crystal & space group & case & functional & remark & result \\
\hline
wurtzite MgSe & - & -4.5% biaxial strain in (10$\bar{1}$0), no Poisson relaxation & r2SCAN+rVV10 & - & energy difference ΔE with respect to the unstrained lattice 40.86 meV/atom; avg. in-plane stress (+ = tension) -5.967 GPa \\
Al$_{2}$AgCuC$_{2}$O$_{2}$Cl$_{8}$ & P1, triclinic & - & r2SCAN+D3(BJ) & - & a-axis lattice constant 6.877 Å; b lattice parameter 6.977 Å; lattice constant c 8.524 Å; mass density 2.480 g/cm^3; average nearest-neighbor distance 1.863 Å; shortest center-to-vertex distance in the O coordination polyhedron 1.124 Å \\
SnHfMg$_{4}$O$_{8}$ & F$\bar{4}$3m, cubic & - & PET-OMat-S (machine-learned potential) & - & bulk modulus B$_{0}$ 149 GPa \\
PdKRbBrCl$_{3}$ & Pm, monoclinic & - & DFT-r2SCAN & - & electron band mass 1.06 m0 \\
Pb$_{5}$C$_{4}$Ge & I$\bar{4}$, tetragonal & - & DFT-PBEsol & - & bulk modulus B$_{0}$ 78 GPa \\
SrLi$_{2}$GeSe$_{2}$S$_{2}$ & Fmm2, orthorhombic & - & GW (G0W0 from PBEsol) & - & calculated direct gap E$_{g}$,dir 3.124 eV \\
In4Sn3GeBi4 & Cm & - & DFT-PBEsol & - & heat of formation 0.06 eV atom⁻¹ \\
ordered Mg$_{0.75}$Cd$_{0.25}$O & Pmmm, orthorhombic & - & DFT-r2SCAN & - & Debye temperature derived from elastic moduli 675.5 K \\
BiAgLi$_{2}$Br$_{6}$ & R3, rhombohedral & - & DFT-r2SCAN & doubtful & electron band mass 0.68 m0 \\
ordered Al$_{1.5}$Ga$_{0.5}$SbBi & Fmm2, orthorhombic & - & MS0 & - & mean atomic volume 30.8 A^3/atom \\
Mg3BN3 & P63/mmc & at 8 GPa & DFT (LDA) & - & calculated bandgap energy 1.50 eV \\
In$_{4}$CuAu & P4/mmm, tetragonal & -0.5% (110) biaxial strain & PET-MAD-S 1.6 (machine-learned potential) & - & frequency of the lowest Γ-point optical mode (negative values denote imaginary frequencies) 55.93 cm^-1 \\